Computed values

crystal & system & theory & remark & average Ta–O bond distance for coordinated carboxy groups [Å] & average Ta–OH₂ bond length [Å] & number of solute–H···OH₂ hydrogen bonds to the outer waters & number of solute–outer water hydrogen bonds with the solute as acceptor \\
\hline
aqueous [Ta(C$_2$O$_4$)$_3$(H$_2$O)$_2$]⁻ ion & dodecahedral, singlet, ligand bound by 6 carboxyl O; ligand, in any protonation state: oxalate & B3LYP-D4/C-PCM with 12 explicit outer waters & a species may have a lower form & 2.105 & 2.133 & 4 & 7 \\